We ran r2SCAN+rVV10 on Fd$\bar{3}$m LaRu$_{2}$(110) deposited on P6$_{3}$/m Nb$_{3}$Te$_{4}$(10$\bar{1}$0) and found that its interfacial work of separation is 2.47 J/m^2, its minimum interfacial distance is 2.51 angstrom and its contact potential difference Φ(LaRu$_{2}$) − Φ(Nb$_{3}$Te$_{4}$) is -1.05 eV. When Ru$_{2}$Si on Si(001), with segregated Ag is calculated with r2SCAN meta-GGA, the energy per unit interface area is -0.06 J/m^2. We ran HSE06 with r2SCAN's spin-orbit shift on an In2Se3-tet/SiH heterobilayer and found that its calculated bandgap of SiH is 2.907 eV and its calculated bandgap of In$_{2}$Se$_{3}$-tet is 1.504 eV. When KTaO$_{3}$/Ca$_{x}$Pb$_{1-x}$HfO$_{3}$ (x = 0.5), strained to KTaO$_{3}$ (001) is calculated with a dielectric-dependent hybrid + spin-orbit coupling (remark: this method failed a lab check: barrier for electrons), the conduction band lineup (Ca$_{0.5}$Pb$_{0.5}$HfO$_{3}$ measured from KTaO$_{3}$) is 1.701 eV. We ran HSE06 + spin-orbit coupling on In0.625Al0.25Ga0.125As/In0.125Ga0.875As0.5Sb0.5 on InP(001) and found that its conduction band lineup (In$_{0.125}$Ga$_{0.875}$As$_{0.5}$Sb$_{0.5}$ measured from In$_{0.625}$Al$_{0.25}$Ga$_{0.125}$As) is 0.265 eV, its valence band lineup (In$_{0.625}$Al$_{0.25}$Ga$_{0.125}$As measured from In$_{0.125}$Ga$_{0.875}$As$_{0.5}$Sb$_{0.5}$) is -0.537 eV, its calculated bandgap of In$_{0.625}$Al$_{0.25}$Ga$_{0.125}$As is 0.924 eV and its calculated bandgap of In$_{0.125}$Ga$_{0.875}$As$_{0.5}$Sb$_{0.5}$ is 0.652 eV. When the largely disordered CaNb–amorphous HfO$_{2}$ interface is calculated with r2SCAN with HSE06 band edges (remark: a learned potential made the glass; doubtful), the hole injection barrier is 4.615 eV. We ran r2SCAN+rVV10 on Pm$\bar{3}$m YMg(100) deposited on Cmc2$_{1}$ SrBi$_{2}$Ta$_{2}$O$_{9}$(100) and found that its minimum interfacial distance is 1.90 angstrom and its interfacial dipole energy is -2.03 eV. When PbZr$_{x}$Ge$_{1-x}$O$_{3}$ (x = 0.25)/PbTiO$_{3}$, strained to GdScO$_{3}$ (001) is calculated with a dielectric-dependent hybrid + spin-orbit coupling, the valence band lineup (PbZr$_{0.25}$Ge$_{0.75}$O$_{3}$ measured from PbTiO$_{3}$) is -0.342 eV, the calculated bandgap of PbZr$_{0.25}$Ge$_{0.75}$O$_{3}$ is 3.133 eV and the calculated bandgap of PbTiO$_{3}$ is 2.424 eV. We ran r2SCAN+rVV10 on Pmmn TaNi$_{3}$(010) deposited on F$\bar{4}$3m InP(110) and found that its minimum interfacial distance is 2.13 angstrom and its interfacial dipole energy is 0.14 eV. We ran r2SCAN with HSE06 band edges on IrGe on InAlP$_{2}$(001) (remark: this method failed a lab check: a barrier's change between two contacts on one III–V crystal; this method failed a lab check: a barrier's change between two nitrides or other such compounds on Si or Ge) and found that its electron injection barrier is 1.31 eV and its hole injection barrier is 0.93 eV. When the YB$_{6}$(111)–Sc(0001) interface is calculated with r2SCAN+rVV10 (remark: this method failed its lab check), the interfacial work of separation is 3.04 J/m^2, the work of adhesion (limited to the metal's work of cohesion) is 3.00 J/m^2 and the equilibrium contact angle is 0 degrees. We ran r2SCAN+rVV10 on 1L MoS$_{2}$/TiTe$_{2}$ and found that its energy per unit area to separate the interface into unrelaxed slabs is 0.276 J/m^2, its vertical separation d$_{z}$ at the interface is 3.538 angstrom, its WF of the contact is 5.027 eV and its ΔE$_{vac}$ on adding the sheet is 0.018 eV. We ran r2SCAN+rVV10 with HSE06 band edges on Pt(111) on CaF2(111) (fluorite structure) and found that its electron injection barrier is 5.02 eV. When amorphous Al$_{0.5}$Si$_{0.5}$O$_{1.5}$N$_{0.17}$/GaN is calculated with r2SCAN with hybrid band edges (remark: a learned potential made the glass; this method failed a lab check: barrier for electrons), the conduction band discontinuity (Al$_{0.5}$Si$_{0.5}$O$_{1.5}$N$_{0.17}$ relative to GaN) is 3.261 eV. We ran r2SCAN+rVV10 on Fm$\bar{3}$m La(111) deposited on R$\bar{3}$m LaCuO$_{2}$(01$\bar{1}$2) and found that its minimum interfacial distance is 2.28 angstrom and its interfacial dipole energy is 0.85 eV. When TaSn$_{2}$ on AlN(0001) is calculated with r2SCAN meta-GGA, the energy per unit interface area is 1.85 J/m^2.